We ran AM05 on a neutral Rh vacancy (next to 2 Ni and 10 Rh) in Rh7Ni in Fm-3m (32-atom cell, Ni-rich) (remark: doubtful: it includes the strain energy of another functional's geometry) and found that its defect formation energy is 2.22 eV.

When a neutral Sb vacancy (site 2 of 4) in In5Al2Sb7 in Imm2 (28-atom cell, from the pure elements) is calculated with r²SCAN+SOC (remark: doubtful: it includes the strain energy of another functional's geometry), the defect formation energy is 3.31 eV.

When a neutral aluminum-on-calcium antisite (20-fold site) in Al2Ca3Pt7 in C2/m, No. 12 (36-atom supercell, referenced to the pure elements) is calculated with HSE (remark: doubtful: it includes the strain energy of another functional's geometry), the defect formation energy is 2.13 eV.

When the neutral sulfur self-interstitial in Rh3S8 in R-3, No. 148 (Rh-rich environment, 33 atoms per supercell) is calculated with HSE (remark: doubtful: it includes the strain energy of another functional's geometry), the defect formation energy is 4.27 eV.

When a neutral indium vacancy in HInK in R-3m, No. 166 (24-atom supercell, referenced to the pure elements) is calculated with r²SCAN, the defect formation energy is 1.88 eV.

When a neutral H interstitial in MoNi8 in I4/mmm (27-atom cell, Mo-rich) is calculated with GAM (remark: doubtful: it includes the strain energy of another functional's geometry), the defect formation energy is 0.06 eV.

When a neutral O vacancy (site 2 of 4) in Na4TiO4 in P-1 (36-atom cell, from the pure elements) is calculated with DFT-LDA, the defect formation energy is 6.06 eV.

We ran GGA-PBEsol on a neutral nickel vacancy in NiSiSr in P4/nmm, No. 129 (24-atom supercell, referenced to the pure elements) and found that its defect formation energy is 1.18 eV.

When a neutral yttrium vacancy (next to 3 Ge) in AuGe5Y8 in I-4, No. 82 (28-atom supercell, referenced to the pure elements) is calculated with MACE-MPA-0 (machine-learned potential), the defect formation energy is 2.50 eV.

We ran r²SCAN+SOC on a neutral sulfur vacancy (site 2 of 2) in C3NS4Y8 in R-3m, No. 166 (32-atom supercell, referenced to the pure elements) and found that its defect formation energy is 5.06 eV.

We ran r²SCAN+rVV10 on a neutral manganese-on-bromine antisite in Br6K4Mn in R-3c, No. 167 (44-atom supercell, referenced to the pure elements) (remark: doubtful: it includes the strain energy of another functional's geometry) and found that its defect formation energy is 6.47 eV.

When a neutral yttrium vacancy (next to 1 Ga and 7 Zn) in GaY4Zn3 in R-3m, No. 166 (32-atom supercell, referenced to the pure elements) is calculated with PET-OMAD-S (machine-learned potential), the defect formation energy is 2.23 eV.